Calculated properties

r2SCAN run on orthorhombic HfMoGe (space group Pnma), +4.5% biaxial strain in (100), no Poisson relaxation finished: D(E) averaged from about 0.4 eV below to about 0.4 eV above EF = 0.466 states/eV per atom, strain-induced change in total energy = 81.75 meV/atom, ⟨σ∥⟩ (tension positive) = 15.33 GPa
r2SCAN run on triclinic YZr₄O₉ (space group P1), under 7.5 GPa pressure finished: D(E) averaged from about 0.4 eV below to about 0.4 eV above EF = 0.278 states/eV per atom
r2SCAN+rVV10 run on rhombohedral Ge₃Sc₂SeTe₅ (space group R3m) finished: D(E) averaged from about 0.4 eV below to about 0.4 eV above EF = 0.195 states/eV per atom
r2SCAN-L run on Ti3Ag (space group Pm-3n) finished: D(E) averaged from about 0.4 eV below to about 0.4 eV above EF = 1.283 states/eV per atom
r2SCAN run on tetragonal Zr₂Ta₂AgAu (space group P4mm) finished: D(E) averaged from about 0.4 eV below to about 0.4 eV above EF = 0.807 states/eV per atom, frequency of the highest optical mode at Γ in the computed cell = 196.1 1/cm, ΔE_mix vs. P4/nmm ZrTaAg and P4/nmm ZrTaAu = -3.677 meV/atom
MS-B86bl run on orthorhombic ZrNi₂Si₂ (space group Fmmm) finished: D(E) averaged from about 0.4 eV below to about 0.4 eV above EF = 0.589 states/eV per atom
optB88-vdW run on hexagonal CaRh₃GaGe (space group P6̄m2) finished: D(E) averaged from about 0.4 eV below to about 0.4 eV above EF = 0.475 states/eV per atom
LDA run on Ta4WCr (space group P4/mmm) finished: D(E) averaged from about 0.4 eV below to about 0.4 eV above EF = 1.016 states/eV per atom
SG4 run on orthorhombic Zr₆Ag₃Al₂In (space group Cmmm) finished: D(E) averaged from about 0.4 eV below to about 0.4 eV above EF = 0.746 states/eV per atom, ΔE_mix vs. P4/mmm Zr₂AgAl and P4/mmm Zr₂AgIn = 7.617 meV/atom
HISS run on orthorhombic Fe₃AlGe₂ (space group Cmmm) finished: D(E) averaged from about 0.4 eV below to about 0.4 eV above EF = 0.307 states/eV per atom, DOS spin polarization near EF = -1.90 %, largest local magnetic moment (spin contribution) = 2.836 μ_B
optB86b-vdW run on TaVSn (space group Imma) finished: D(E) averaged from about 0.4 eV below to about 0.4 eV above EF = 0.848 states/eV per atom
OFR2 run on hexagonal tantalum diarsenide (space group P6₂22) finished: D(E) averaged from about 0.4 eV below to about 0.4 eV above EF = 0.523 states/eV per atom
SCAN+rVV10 run on monoclinic Sn₂Ge₃Se₆ (space group C2) finished: D(E) averaged from about 0.4 eV below to about 0.4 eV above EF = 0.332 states/eV per atom
LDA run on trigonal Pb₇Ge₄Si (space group P3m1) finished: D(E) averaged from about 0.4 eV below to about 0.4 eV above EF = 0.404 states/eV per atom
PBEsol run on Sc6SbAs2Se3 (space group C2/m) finished: D(E) averaged from about 0.4 eV below to about 0.4 eV above EF = 0.427 states/eV per atom, arithmetic mean of the Voigt and Reuss shear moduli = 53.28 GPa, Hill-averaged Young's modulus = 133.0 GPa, Hill-averaged Poisson ratio = 0.248, aggregate compressional wave velocity VP = 5.500 km/s, vt (polycrystal) = 3.184 km/s
LAK run on monoclinic Ga₂B₂AsBi₃ (space group C2) finished: D(E) averaged from about 0.4 eV below to about 0.4 eV above EF = 0.026 states/eV per atom
HISS run on LaRuGe (space group P4/nmm) finished: D(E) averaged from about 0.4 eV below to about 0.4 eV above EF = 0.568 states/eV per atom
BLYP run on trigonal Zr₃Nb₂TiN₆ (space group P3m1) finished: D(E) averaged from about 0.4 eV below to about 0.4 eV above EF = 0.343 states/eV per atom
r2SCAN run on half-Heusler MgPtSb (space group F4̄3m) finished: D(E) averaged from about 0.4 eV below to about 0.4 eV above EF = 0.408 states/eV per atom, arithmetic mean of the Voigt and Reuss shear moduli = 37.91 GPa, Hill-averaged Young's modulus = 101.7 GPa, C11 = 150.2 GPa, C12 = 84.55 GPa, C44 = 41.75 GPa
r2SCAN run on tetragonal Ni₄Mg₂In₅Sn (space group P4̄2m) finished: D(E) averaged from about 0.4 eV below to about 0.4 eV above EF = 0.474 states/eV per atom, frequency of the highest optical mode at Γ in the computed cell = 239.9 1/cm, ΔE_mix vs. P4̄3m Ni₄Mg₃In₅ and P4̄3m Ni₄In₅Sn₃ = -4.222 meV/atom
r2SCAN+D4 run on La6Te4SO (space group C2/m) finished: D(E) averaged from about 0.4 eV below to about 0.4 eV above EF = 0.566 states/eV per atom
SOGGA run on SrAgI5Br (space group P1) finished: D(E) averaged from about 0.4 eV below to about 0.4 eV above EF = 0.389 states/eV per atom, ΔE_mix vs. P1̄ SrAgBr₆ and P1̄ SrAgI₆ = 12.07 meV/atom
PBEsol run on monoclinic Y₄HfZr₃Sb₄ (space group C2/m) finished: D(E) averaged from about 0.4 eV below to about 0.4 eV above EF = 0.888 states/eV per atom, arithmetic mean of the Voigt and Reuss shear moduli = 45.41 GPa, Hill-averaged Young's modulus = 116.4 GPa, frequency of the highest optical mode at Γ in the computed cell = 223.7 1/cm, ΔE_mix vs. I4/mmm YZrSb and I4/mmm YHfSb = -0.075 meV/atom, Hill-averaged Poisson ratio = 0.281
r2SCAN run on tetragonal Mn₄Ru₂AlGa₅ (space group I4mm) (remark: not the ground state) finished: D(E) averaged from about 0.4 eV below to about 0.4 eV above EF = 0.514 states/eV per atom, DOS spin polarization near EF = -42.52 %, frequency of the highest optical mode at Γ in the computed cell = 319.2 1/cm, largest local magnetic moment (spin contribution) = 3.641 μ_B